First-principles data

PET-OMat-S (machine-learned potential) run on AgAlS4Sn (space group I-4), +1.6% biaxial strain in the (001) plane finished: average volume per atom = 25.1 Å³/atom